First-principles data

ordered K0.25Na0.75H (No. 221) was studied in MS2, where its calculated band gap equals 3.5 eV. Within PET-OMat-S (machine-learned potential), a cobalt atom occupying a silicon lattice site (Co_Si) in ordered Si0.5Sn0.5 (No. 166) (site fraction 1/14) is found to have a substitution energy of 1.5 eV. Within PBE+D3(BJ), a sheet of CaHBr (P4/nmm) (2 layers) (remark: doubtful) is found to have a height between the outermost atoms of 13.08 Å and a mean spacing of the layers of 7.812 Å. Ga2PSb (R3m) was studied in DFT (PBE), where its lattice constant a equals 4.151 Å and its lattice constant c equals 40.72 Å. Within SevenNet-l3i5 (machine-learned potential), YNi2Rh3 (Cmmm) is found to have a bulk modulus of 173 GPa. cristobalite SiO2(100) surface (No. 92) (slab thickness = 4.9 Å) was studied in MACE-MPA-0 (machine-learned potential), where its surface energy equals 0.7 J/m². In the lab, SiO2 (amorphous) shows a mean surface energy of 0.27 J/m² (surface enthalpy). Within DFT (PBEsol), Al4CuRh(100) surface (No. 97) (slab thickness = 9.0 Å) is found to have a surface energy of 1.7 J/m². ZnCdMgO3 (No. 8) was studied in DFT-LDA, where its calculated band gap equals 0.9 eV.